Benchmark for Cs2NaAlF6 (Fm-3m)

Lattice constant a: calculated: DFT-LDA 8.379 Å; r2SCAN meta-GGA 8.598 Å | measured: 8.628 Å (cubic elpasolite, high-pressure form)